At the PBEsol on HSE06 geometries level, Ge_Ga-C_O in beta-Ga2O3 (charge 0, spin 1/2, on the Ga site with 4 O at a mean 1.84 Å and the O site with 3 Ga at a mean 1.87 Å, about C1 symmetry, nucleus: Ga with 1 C at 1.93 Å and 5 O at 1.97 to 2.20 Å, 1.93 Å from the atom with the most spin) (remark: the isotropic part lacks core polarization) shows an A_iso(⁶⁹Ga) of -171 MHz and an axial hyperfine coupling constant b of ⁶⁹Ga (with A∥ = a + 2b) of 4.30 MHz.
At the HSE06 hybrid DFT level, Pt on Ga's site in wurtzite GaN in P63mc (charge +1, spin 1, about Cs symmetry, nucleus: Ga with 4 N at 1.93 to 1.96 Å, 3.22 Å from the atom with the most spin) (remark: the ground state is unsure; the isotropic part lacks core polarization) shows an A_iso(⁶⁹Ga) of -19.1 MHz and an axial hyperfine coupling constant b of ⁶⁹Ga (with A∥ = a + 2b) of 0.66 MHz.